First-principles data

We ran B3LYP-D4/C-PCM on the second transition state in the aqueous cleavage of the Si-Ge bond of SiH2(GeH3)-GeH3 (a cluster model of SiGe) by HF (2 further explicit waters, etchant at 1 mol/L, associative path; at this point: Si-Ge breaks and H transfer) and found that its Si–Ge distance to the leaving group is 2.834 Å and its modulus of the imaginary frequency ωi is 115 cm^-1.